Li3 N8 Na1 Nb4 (space group R-3m) / PBEsol (remark: doubtful: the cell and its end members may not have kept one structure) / ΔH_mix relative to NaNbN2 (R-3m) and LiNbN2 (R-3m) 20.62 meV/atom
Li1 N4 Na1 Nb2 (space group P2/m) / SCAN / ΔH_mix relative to NaNbN2 (R-3m) and LiNbN2 (R-3m) 20.90 meV/atom